Computed values

Crystal; Symmetry; System; Functional; Remark; Substitutional energy [eV]
Nb4As3P; Cm; C_P, on 1 of 6 sublattice sites; r²SCAN; -; 2.7
Mo3Ir; Pm-3n; Ni_Ir, on 1 of 8 sublattice sites; RPBE; doubtful: it includes the strain energy of another functional's geometry; 0.6
Na2NBr; P-6m2; O_N, on 1 of 8 sublattice sites; PBEsol; -; -1.8
SrIn2P2; P63/mmc; La_Sr, on 1 of 6 sublattice sites; PBE+D3(BJ); doubtful: it includes the strain energy of another functional's geometry; 0.5
Li2ZrTeO6; R3; Hg_Li (site 2 of 2), on 1 of 8 sublattice sites; r2SCAN+rVV10; doubtful: it includes the strain energy of another functional's geometry; 6.0
NbO2; I41/a; Sb substituting for Nb, 1 in 8; PBE; doubtful: it includes the strain energy of another functional's geometry; 4.7
TiTaNbC3; P3m1; Sn_Ta, on 1 of 4 sublattice sites; MACE-MPA-0 (machine-learned potential); -; 5.5
TaSiC2; P3m1; As_C (site 4 of 6), on 1 of 18 sublattice sites; PBE; -; 0.3
HgZnTe2; R3m; Ga substituting for Zn, 1 in 7; PET-MAD-S 1.6 (machine-learned potential); -; 0.4
SnSi5C6; Pm; Al_Si (site 1 of 5), on 1 of 10 sublattice sites; PBEsol; -; 1.5
SnSiGe2; I-42d; As_Ge, on 1 of 16 sublattice sites; r²SCAN; doubtful; 0.4
WMoSe4; P-3m1; Nb_W, on 1 of 6 sublattice sites; PBE+D3(BJ); -; -0.9
AgAlTe2; R-3m; Bi substituting for Te, 1 in 14; PET-MAD-S 1.6 (machine-learned potential); -; 1.3
w-BN; P63mc; Zn substituting for B, 1 in 24; MACE-MPA-0 (machine-learned potential); -; 5.3
Al6AsP2Sb3; Cm; Te_As, on 1 of 4 sublattice sites; revPBE+D3(BJ); doubtful: it includes the strain energy of another functional's geometry; 0.7
periclase (MgO); -; In_Mg, on 1 of 16 sublattice sites; PBEsol; -; 5.6
ZrSeTe; P-6m2; Sb substituting for Se, 1 in 8; PBE+D3(BJ); -; 1.8
Cd2SbTaAs4; Pmm2; Se_As (next to 2 Cd and 2 Sb), on 1 of 16 sublattice sites; PBEsol; -; -0.7
PbF2; R-3m; O_F, 1-in-16 doping, with -3% equibiaxial strain parallel to (111); r2SCAN+rVV10; doubtful: it includes the strain energy of another functional's geometry; 3.7
Ag6InSn; Pmm2; Hg_In, on 1 of 4 sublattice sites; LDA; doubtful: it includes the strain energy of another functional's geometry; -0.2
S-phase MgCuAl2; -; Li_Mg, on 1 of 12 sublattice sites; PET-OMat-S (machine-learned potential); -; -0.1
In3Te4; R-3m; P_Te (3-fold site), on 1 of 16 sublattice sites; r²SCAN; doubtful: it includes the strain energy of another functional's geometry; 1.0
Pt3CuAl4; R3; In substituting for Al (next to 1 Cu and 6 Pt), 1 in 16; PBE; doubtful: it includes the strain energy of another functional's geometry; 1.7
diamond cubic Si; Fd-3m; In substituting for Si, 1 in 32; revPBE; doubtful; 1.3
ZrTiSi2; Pmn21; vanadium dopant on a Ti site, on 1 of 8 sublattice sites; r²SCAN; doubtful: it includes the strain energy of another functional's geometry; 1.0
TaMo; Cmmm; Sc substituting for Ta, 1 in 16; PBEsol; -; 1.1
WSSe; P-6m2; P_Se, on 1 of 8 sublattice sites; r2SCAN+D3(BJ); -; 1.4
AlTaO4; I41md; Sn_Al, on 1 of 6 sublattice sites; r²SCAN; doubtful: it includes the strain energy of another functional's geometry; 5.6
ZnCdIn4O8; I-4m2; Ga_In, on 1 of 8 sublattice sites; SevenNet-l3i5 (machine-learned potential); -; -0.5
Ga6P3Sb2As; P1; In_Ga (site 1 of 3), on 1 of 18 sublattice sites; r2SCAN+D4; doubtful: it includes the strain energy of another functional's geometry; 0.4
ZrSnS2Se2; P3m1; Br substituting for S (next to 3 Sn), 1 in 8; LDA; doubtful: it includes the strain energy of another functional's geometry; -0.4
Zn2SSe; Pmn21; Br_S, on 1 of 8 sublattice sites; SevenNet-0+D3(BJ) (machine-learned potential); -; 0.3